Calculations on fluorite-type VH2 (-1% biaxial strain in the (001) plane) with PET-OMat-S (machine-learned potential) yield an energy relative to the unstrained cell of 1.006 meV/atom and a mean in-plane stress, positive in tension of -2.596 GPa. With GFN1-xTB (tight binding), we obtain for zinc-blende BAs (-2.25% uniaxial strain along [110], other dimensions held) an energy relative to the unstrained cell of 7.443 meV/atom and a uniaxial stress, positive in tension of -8.363 GPa. Calculations on Ge2Si in I41/amd (+1% biaxial strain in the (001) plane) with GGA-PBE yield an energy relative to the unstrained cell of 1.861 meV/atom and a mean in-plane stress, positive in tension of 1.294 GPa. Calculations on β-cristobalite SiO2 in I-42d (-1.5% biaxial strain in the (110) plane) with r²SCAN yield an energy relative to the unstrained cell of 2.463 meV/atom and a mean in-plane stress, positive in tension of -1.371 GPa. Calculations on GaBPSb in P3m1 (-4.5% uniaxial strain along [0001]) with GGA-PBE yield an energy relative to the unstrained cell of 29.26 meV/atom and a uniaxial stress, positive in tension of -10.77 GPa. With GFN1-xTB (tight binding), we obtain for GeC in R-3m (+2.4% biaxial strain in the (0001) plane, other dimensions held) an energy relative to the unstrained cell of 15.54 meV/atom and a mean in-plane stress, positive in tension of 7.563 GPa. With SCAN, we obtain for rock-salt PbSe in Fm-3m (-1.5% biaxial strain in the (111) plane, other dimensions held) an energy relative to the unstrained cell of 5.250 meV/atom and a mean in-plane stress, positive in tension of -1.936 GPa. With GGA-PBEsol, we obtain for KZnAs in P63/mmc (+1.5% uniaxial strain along [0001], other dimensions held) an energy relative to the unstrained cell of 0.611 meV/atom and a uniaxial stress, positive in tension of 0.610 GPa. With Vashishta (force field), we obtain for zinc-blende InP in F-43m (+1.2% uniaxial strain along [111]) an energy relative to the unstrained cell of 1.084 meV/atom and a uniaxial stress, positive in tension of 1.155 GPa. With SevenNet-0 (machine-learned potential), we obtain for wurtzite SiGe in P63mc (-0.8% biaxial strain in the (0001) plane) an energy relative to the unstrained cell of 1.192 meV/atom and a mean in-plane stress, positive in tension of -1.093 GPa. With PET-OMat-S+D3(BJ) (machine-learned potential), we obtain for Ge3Si in P3m1 (-4.5% biaxial strain in the (0001) plane) an energy relative to the unstrained cell of 53.03 meV/atom and a mean in-plane stress, positive in tension of -9.120 GPa. With AM05, we obtain for zinc-blende ZnS (-1% uniaxial strain along [111]) an energy relative to the unstrained cell of 0.745 meV/atom and a uniaxial stress, positive in tension of -1.247 GPa. Calculations on PbFCl-type LaSF (+3% biaxial strain in the (001) plane, other dimensions held) with DFT-LDA yield an energy relative to the unstrained cell of 23.85 meV/atom and a mean in-plane stress, positive in tension of 6.522 GPa. With PET-OMat-S (machine-learned potential), we obtain for AlBNAs in R3m (-2% biaxial strain in the (0001) plane) an energy relative to the unstrained cell of 11.91 meV/atom and a mean in-plane stress, positive in tension of -7.789 GPa. With PBE+D3(BJ), we obtain for B2NP in Amm2 (-4.5% uniaxial strain along [100], other dimensions held) an energy relative to the unstrained cell of 34.46 meV/atom and a uniaxial stress, positive in tension of -22.50 GPa. Calculations on 3C-SiC in F-43m (-0.5% biaxial strain in the (001) plane) with PBE+D3(BJ) yield an energy relative to the unstrained cell of 0.719 meV/atom and a mean in-plane stress, positive in tension of -2.265 GPa. Calculations on antifluorite Na2S in Fm-3m (+2% biaxial strain in the (001) plane) with vdW-DF yield an energy relative to the unstrained cell of 3.459 meV/atom and a mean in-plane stress, positive in tension of 1.104 GPa. With PET-OMat-S (machine-learned potential), we obtain for w-InN (+3.6% biaxial strain in the (0001) plane, other dimensions held) an energy relative to the unstrained cell of 34.13 meV/atom and a mean in-plane stress, positive in tension of 8.755 GPa. Calculations on 2H-AlN (+2.4% uniaxial strain along [1-100]) with r²SCAN yield an energy relative to the unstrained cell of 6.341 meV/atom and a uniaxial stress, positive in tension of 8.373 GPa. With EAM (force field), we obtain for γ′-TaCo3 (+2% uniaxial strain along [001]) an energy relative to the unstrained cell of 2.093 meV/atom and a uniaxial stress, positive in tension of 2.719 GPa. Calculations on wurtzite ZnTe (+2.4% uniaxial strain along [0001], other dimensions held) with bond-order (force field) yield an energy relative to the unstrained cell of 4.424 meV/atom and a uniaxial stress, positive in tension of 2.064 GPa. With PET-MAD-S 1.6 (machine-learned potential), we obtain for C15 SrIr2 (-1.5% biaxial strain in the (001) plane) an energy relative to the unstrained cell of 4.852 meV/atom and a mean in-plane stress, positive in tension of -2.708 GPa. With PBE+D3(BJ), we obtain for antifluorite Na2Se in Fm-3m (+2% biaxial strain in the (001) plane) an energy relative to the unstrained cell of 3.310 meV/atom and a mean in-plane stress, positive in tension of 1.014 GPa. Calculations on ZnO in F-43m (+3% biaxial strain in the (111) plane) with PBE+D4+U yield an energy relative to the unstrained cell of 15.66 meV/atom and a mean in-plane stress, positive in tension of 7.870 GPa.